Computed values

Ru (P63/mmc), V on Ru's site at the coherent twin boundary on (10-11)
functional: PBEsol on r2SCAN geometries
remark: not checked against measurements; the reference site may not be converged
segregation energy at the smaller site in the fault plane (negative = bound): -0.159 eV

SiC (F-43m), Sc on Si's site at the extrinsic stacking fault on (111), charge -1
functional: PBEsol on r2SCAN geometries
remark: not checked against measurements
dopant segregation energy at the site closest to the fault plane, taken from the side of the polar fault with the lower dopant energy, negative values meaning segregation is favored: -0.125 eV